Within HSE06, Ta2W3Mo2 (0001) in R-3m, rhombohedral (12.9 Å thick film) is found to have a vacuum work function of 4.0 eV.
Within HSE06, the (110) surface of TaMoN in P4/nmm (8.7 Å film) is found to have a vacuum work function of 3.7 eV.